Simulation summary

Crystal	Symmetry	System	Method	Remark	Result
aqueous acid attack by H3O⁺ on cluster-modeled SiO2 (Si(OH)2F-OSi(OH)3) with hydrolytic Si-O bond rupture	-	6 further explicit waters, etchant at 1 mol/L, associative path	ωB97M-V/SMD//B3LYP-D4	this method missed its lab check; the change with temperature is unreliable; probably too high, as the hydronium must stay beside the bond	Gibbs energy barrier at 80 °C (largest rise from the reactants or any minimum reached first) 69.3 kJ/mol; log10 of the Eyring rate per bond in s⁻¹ (80 °C, 1 mol/L of etchant) 2.6; Gibbs energy barrier at 160 °C (largest rise from the reactants or any minimum reached first) 89.5 kJ/mol; log10 of the Eyring rate per bond in s⁻¹ (160 °C, 1 mol/L of etchant) 2.2
In-Ga-Zn oxide (amorphous, 1:3:6 metal atomic ratio)	-	O atom (bonded to 1 In, 1 Ga and 2 Zn; to 1 Ga and 2 Zn without the defect; 3.84 Å from the defect) at an O vacancy (charge +2; the missing O was bonded to 1 Ga and 3 Zn; nearest metals Zn at 1.7 Å, Ga at 2.3 Å, Ga at 2.6 Å, Zn at 2.8 Å and Zn at 2.8 Å)	r2SCAN meta-GGA	not checked against measurements; a learned potential made the glass; includes a lasting rearrangement of the glass; without the cell's charged background, about 0.2 eV higher per unit of positive charge; with the core hole its sign may differ	initial-state O 1s binding-energy shift (relative to its element's mean in the defect-free film) -0.01 eV; initial-state O 1s binding-energy shift (relative to the same atom without the defect) 0.34 eV
HfF4(-111)	-	reaction HfH* + F* + SiH4(g) → HfH2* + SiH3F(g) at a top Hf atom (originally bonded to 6 F), 1.78 nm² cell	r2SCAN+rVV10	not checked against measurements	reaction energy of the ligand's uptake 1.01 eV
hydroxylated α-cristobalite SiO2(101) (single silanols, 4.9 OH/nm²)	-	band of the torsion of SH bonded to Mo (one mode per cell) at the reacting site after the step O-MoCl4* + H2S → O-MoCl3(SH)* + HCl (earlier: MoCl5 binds at O-H and loses Cl as HCl), 1.6 nm² cell	r2SCAN+rVV10	such values missed their lab check in r2SCAN+rVV10; the product may have lower forms	harmonic wavenumber 436 cm-1; harmonic wavenumber with D in place of H 314 cm-1
monoclinic HfO2	P21/c	La on Hf's site next to N on O's site, charge -1, spin 1/2, on the O site with 4 Hf at a mean 2.20 Å, about C1 symmetry, nucleus: Hf with 6 O at 2.05 to 2.24 Å and 1 N at 2.24 Å, 2.24 Å from the atom with the most spin	HSE06 hybrid DFT	this charge is never the stable one; the isotropic part lacks core polarization	isotropic ¹⁷⁷Hf hyperfine coupling a -17.9 MHz; axial ¹⁷⁷Hf hyperfine coupling b (A∥ = a + 2b) -0.93 MHz
amorphous indium gallium oxide with an atomic In:Ga ratio of 2:1	-	O atom (bonded to 3 In; 3.27 Å from the defect) at an O vacancy (charge +2; the missing O was bonded to 3 In and 1 Ga; nearest metals In at 2.4 Å, Ga at 2.5 Å, In at 2.5 Å, In at 2.6 Å and Ga at 3.3 Å)	LAK on r2SCAN geometries	such values missed their lab check; a learned potential made the glass; includes a lasting rearrangement of the glass	quadrupole coupling C_Q of ¹⁷O 3.57 MHz
reaction WO2Cl2(g) + 1/4 (CH3)3CNH2(g) → W(s) + CO2(g) + 2 HCl(g) + 1/4 NH3(g)	-	-	RPBE//rev-vdW-DF2	this method missed its lab check, putting depositions too far uphill	electronic reaction energy 2.18 eV; reaction free energy with each gas at 1 bar (200 °C) 0.80 eV; reaction free energy with each gas at 1 bar (300 °C) 0.55 eV; reaction free energy with each gas at 1 bar (400 °C) 0.30 eV
a single O adatom on Ir(100)	-	-	RPBE	not checked against measurements	adsorption energy from the free atom (negative if bound) -4.607 eV
the reaction Rh(acac)(cod)* → Rh(cod)* + acac* on Rh(211) precovered with 11.2 B per nm²	-	1.78 nm² cell, acac: acetylacetonate, cod: 1,5-cyclooctadiene	rev-vdW-DF2	this method missed its lab check on clean surfaces' barriers; the clean surface was searched harder than the layer; it binds differently on the clean surface	energy of the transition state less that on the clean surface, both relative to the gas 0.63 eV
oxygen vacancy with an added fluorine atom near the interface of amorphous SiO2 deposited on monolayer MoS2	-	1.8 Å into the amorphous SiO2 from interface 1	HSE06+D3(BJ)	one site in one model	net spin moment (charge state 0) 1 μB; length of the F atom's shortest bond, to Si (charge state 0) 1.578 Å; intrinsic atomic orbital (IAO) charge of the F atom (charge state 0) -0.54 e; largest Hirshfeld spin of one atom, on Si (charge state 0) 0.61 μB
(0001)-oriented hexagonal La2O3 with a hydroxylated surface carrying 10.0 OH sites per nm²	-	surface O atom (bonded to H and 2 La; accepting an H bond from O, donating an H bond to O; 0.4 Å below the adsorbate-free surface's top heavy atom) beside the adsorbed product of the step OH* + H2O2 → OOH* + H2O, coverage 0.83 per nm²	PBEsol ΔSCF on r2SCAN+rVV10 geometries	its lab check passed, but had no case like this; one of several forms of this termination; the surface is metastable, as it has a lower form; the product may have lower forms; a little less sure, as it converged slowly	core-level O 1s binding energy (from the vacuum level of the adsorbate-free surface, calibrated to one measured line) 534.46 eV
β-Ga2O3	C2/m	Li on Ga's site next to interstitial H, charge 0, spin 1/2, on the Ga site with 4 O at a mean 1.84 Å, about C1 symmetry, nucleus: H with 1 O at 0.97 Å, part of the defect, 3.36 Å from the atom with the most spin	PBEsol on HSE06 geometries	-	isotropic ¹H hyperfine coupling a -0.51 MHz; axial ¹H hyperfine coupling b (A∥ = a + 2b) 1.29 MHz; net spin on the atom (in its Voronoi cell) 0.000 electrons
GaF3(01-12) (6-fold coordinated site)	-	reaction GaBr2* + F* + SiBr4(g) → GaBr3* + SiFBr3(g) at a top Ga atom (originally bonded to 6 F), 2.01 nm² cell	HSE06-D3(BJ)//r2SCAN+rVV10	not checked against measurements; a state may be metastable	reaction energy of the ligand's uptake 0.18 eV
gaseous MgCp(NHtBu)	-	name: (tert-butylamido)(cyclopentadienyl)magnesium	binary-encounter-Bethe (BEB) theory on G0W0 levels//ωB97X-D3(BJ)	not checked against measurements	electron energy at the peak of the ionization cross section 70 eV
amorphous In-Ga-Zn oxide (In:Ga:Zn = 2:3:1)	-	Zn atom (bonded to 4 O at 1.93 to 1.99 Å), defect-free, quenched sample 4	HSE06 on r2SCAN geometries	such values missed their lab check; a learned potential made the glass	quadrupole coupling C_Q of ⁶⁷Zn -14.2 MHz
a shorted capacitor of polar (Pca21) Hf0.5Zr0.5O2 (111) between Pt(111) electrodes	-	6 cation planes thick, ordered alloy, fcc Pt strained to fit the film, abrupt single-domain model, polarization counted from cubic fluorite, with 1/2 O removed for each outermost cation at its top interface, polarized away from the top interface	RPBE on r2SCAN+rVV10 geometries	the same calculation in HSE06 missed its lab check	electron barrier (interface that the polarization points away from) 1.89 eV; electron barrier (interface that the polarization points toward) 2.10 eV; hole barrier (interface that the polarization points away from) 2.25 eV; hole barrier (interface that the polarization points toward) 2.04 eV
Mn solute at the Σ19(331)[1-10] STGB in fcc Cu	-	substituting for Cu, 0.9 solute atoms per nm²	r2SCAN + Landauer transport	this method missed its lab check on pure metals' clean boundaries; the functionals differ widely on the added resistance; what a magnetic solute adds depends strongly on the functional; may not be converged	specific resistance added to the clean boundary's 0.020 fΩ m²; specific resistance 0.274 fΩ m²; mean electron reflection probability 24.1 %; Landauer conductance per area 0.8780 ×10¹⁵ S/m²
ligand-exchange pathway from RuCl4 + GeH4 to RuHCl3 + GeH3Cl in the gas phase	-	-	r2SCAN-D4//ωB97X-D3(BJ)	not checked against measurements; a ground state's spin is unsure; spin-contaminated	activation enthalpy at 298 K (from separated reactants, singlet path) 42.1 kJ/mol
amorphous indium gallium oxide with an atomic In:Ga ratio of 1:1	-	Ga atom (bonded to 6 O at 1.93 to 2.34 Å), defect-free, quenched sample 6	r2SCAN meta-GGA	such values missed their lab check; a learned potential made the glass	quadrupole coupling C_Q of ⁷¹Ga 17.6 MHz; field-gradient asymmetry η 0.57
amorphous indium zinc oxide with an atomic In:Zn ratio of 1:3	-	Zn atom (bonded to 5 O and 1 H; to 5 O without the defect; 1.77 Å from the defect) at interstitial H (charge -1; as H on metal; nearest metals Zn at 1.7 Å, Zn at 1.8 Å, Zn at 2.4 Å, Zn at 3.0 Å and Zn at 3.3 Å)	r2SCAN meta-GGA	such values missed their lab check; a learned potential made the glass; it may ionize in a larger cell; usually not the lowest form at this charge	quadrupole coupling C_Q of ⁶⁷Zn 11.2 MHz; field-gradient asymmetry η 0.80
cubic yttria	-	zinc substitutional on yttrium (Zn_Y), charge 0, spin 1/2, on the Y site with 6 O at a mean 2.28 Å, about C1 symmetry, nucleus: Zn with 4 O at 2.00 to 2.21 Å, part of the defect, 2.86 Å from the atom with the most spin	DD-PBE0 on HSE06 geometries	a lower, rearranged state exists	net spin on the atom (in its Voronoi cell) -0.003 electrons
the gas-phase dissociative electron attachment e⁻ + Se(tBu)2 → Se(tBu) + tBu⁻	-	-	ωB97M-V//ωB97X-D3(BJ)	not checked against measurements	thermochemical threshold energy at 0 K 2.47 eV
amorphous gallium zinc oxide with an atomic Ga:Zn ratio of 1:2	-	O atom (neighbours Zn at 1.89 Å (which has 2 O), Zn at 1.92 Å (4 O), Zn at 1.95 Å (4 O); 2.8 Å from the defect) at an O vacancy (charge 0; the missing O was bonded to 4 Zn; nearest metals Zn at 1.4 Å, Zn at 1.4 Å, Zn at 1.7 Å, Zn at 3.1 Å and Zn at 3.4 Å)	HSE06 on r2SCAN geometries	such values missed their lab check; a learned potential made the glass; the sign means little, as η is near 1	quadrupole coupling C_Q of ¹⁷O 4.37 MHz; field-gradient asymmetry η 0.92
zinc-blende GaAs	F-43m	Zn on Ga's site next to a vacancy of As, net spin 1 μB at charge +1 and 0 μB at charge 0, in a metastable form at charge 0	HISS	one charge is never the lowest (negative U); this method missed its lab check	transition level above valence band (+1/0) 0.40 eV; transition level below conduction band (+1/0) 1.31 eV
wurtzite AlN	P63mc	Co on Al's site, charge +1, 5 unpaired electrons, no free-carrier scattering, averaged over directions	PBEsol (partly with r2SCAN force constants) + T-matrix and Boltzmann transport	the same calculation in r2SCAN missed its lab check on dopants that give free carriers; the defect's scattering is probably a little low; leaves out scattering by the defect's spin or reorientation	lattice thermal conductivity at 300 K (1e17 defects/cm³) 312 W/(m K); lattice thermal conductivity at 300 K (1e18 defects/cm³) 308 W/(m K); lattice thermal conductivity at 300 K (1e19 defects/cm³) 276 W/(m K); lattice thermal conductivity at 300 K (1e20 defects/cm³) 168 W/(m K); lattice thermal conductivity at 300 K (1e21 defects/cm³) 65.3 W/(m K)
tetragonal (P4mm) PbZr0.5Ti0.5O3(001) sandwiched between short-circuited Rh(001) electrodes	-	16 cation planes thick, ending in (Zr,Ti)O2 below and PbO above, ordered alloy, fcc Rh strained to fit the film, single domain, polarized toward the top interface, at the interface that the polarization points toward	r2SCAN+rVV10	not checked against measurements; the electrode is strained by up to 6.0%	distance from the film's outermost cations to the electrode's first plane 2.33 Å; buckling of the electrode's first plane 0.89 Å; Bader charge of the nearer half of the electrode -1.18 e/nm²; mean Bader charge of the film's outermost O -1.16 e; greatest height of the film's O beyond its outermost cations -0.37 Å
TiSi (titanium monosilicide)	Pnma, orthorhombic	isolated [010] nanowire with a diameter of 1.36 nm, made, 36 atoms per repeat, as Ti18Si18	RPBE on rescaled r2SCAN geometries	functionals differ widely on its moments	density of states at the Fermi level 0.668 states/(eV atom)
Ge(100) 2×1 with both atoms of every dimer bearing one Cl	-	etch step Br(g) → Br (on the site's own Ge), with none of the surface's bonds parted (the first reaction of Br• near the Ge-Ge dimer bond of (*Ge)2(*GeCl)GeCl), 1.28 nm² cell	HSE06-D3(BJ)//r2SCAN+rVV10	this method missed its lab check on barriers; a barrierless path may exist; another bond may react more easily; its electronic state is in doubt; semilocal DFT tends to lower or remove radicals' barriers; the etchant has already bound at the start; the saddle covers only part of the step; the saddle may be that of another motion	reverse barrier 0.21 eV
bare (110)-oriented Mo	-	band of the C-C stretch of CH bonded to two C and Mo (mixed with the bend of CH bonded to two C and Mo; the highest in wavenumber of 3 such; one mode per cell) at the reacting site after the step C5H5* → C5H4* + H* (earlier: Cp is adsorbed alone), 1.1 nm² cell	r2SCAN+rVV10	such values missed their lab check in r2SCAN+rVV10; the product may have lower forms	harmonic wavenumber 1362 cm-1; harmonic wavenumber with D in place of H 1293 cm-1
amorphous In-Zn oxide (In:Zn = 1:5)	-	O atom (bonded to 4 Zn; 3.22 Å from the defect) at an O vacancy holding one H (charge +1; as H on metal; the missing O was bonded to 4 Zn; nearest metals Zn at 1.9 Å, Zn at 2.0 Å, Zn at 2.1 Å, Zn at 2.1 Å and Zn at 3.5 Å)	r2SCAN meta-GGA	not checked against measurements; a learned potential made the glass; without the cell's charged background, about 0.2 eV higher per unit of positive charge; with the core hole its sign may differ	initial-state O 1s binding-energy shift (relative to its element's mean in the defect-free film) 0.14 eV; initial-state O 1s binding-energy shift (relative to the same atom without the defect) 0.17 eV
monoclinic ZrO2	P21/c	Cl on O's site next to interstitial O, charge +1, at a 3-fold site of O, C1 symmetry, atom: the defect's O, with 1 O and 2 Zr as neighbours	r2SCAN meta-GGA	-	single-atom (Einstein) wavenumber (stiffest axis, with all other atoms held) 658 cm-1; single-atom (Einstein) wavenumber (middle axis, with all other atoms held) 433 cm-1; single-atom (Einstein) wavenumber (softest axis, with all other atoms held) 228 cm-1
amorphous Ga-Zn oxide (Ga:Zn = 2:1)	-	Ga atom (bonded to 4 O; 3.52 Å from the defect) at an O vacancy (charge 0; the missing O was bonded to 2 Ga and 1 Zn; nearest metals Ga at 1.4 Å, Ga at 1.7 Å, Zn at 2.1 Å, Ga at 3.5 Å and Ga at 3.8 Å)	HSE06 on r2SCAN geometries	such values missed their lab check; a learned potential made the glass	quadrupole coupling C_Q of ⁷¹Ga 16.2 MHz